* ZrWO$_5$ (No. 6): DFT-LDA hole effective mass m$_h$* harmonically averaged over directions 1.921 m_0
* ordered W$_{0.5}$Mo$_{0.5}$Se$_{1.5}$Te$_{0.5}$ (No. 156), uniaxially strained by -2.25% along [11-20]: GLLB-SC (remark: doubtful) hole effective mass m$_h$* harmonically averaged over directions 1.360 m_0
* SnSi$_5$C$_6$ (No. 5), (100) biaxial strain, ε$_∥$ = +2.4%, ε$_⊥$ = 0: DFT (PBEsol) hole effective mass m$_h$* harmonically averaged over directions 0.480 m_0, strain energy E$_s$ 20.11 meV atom⁻¹, avg. in-plane stress (+ = tension) 11.55 GPa
* AlSb (F-43m), +2% biaxial strain in the (111) plane: DFT (PBE) hole effective mass m$_h$* harmonically averaged over directions 0.153 m_0, strain energy E$_s$ 8.017 meV atom⁻¹, avg. in-plane stress (+ = tension) 2.065 GPa; vs expt.: unstrained AlSb (F-43m): hole mass = 0.4 m_e (mean value)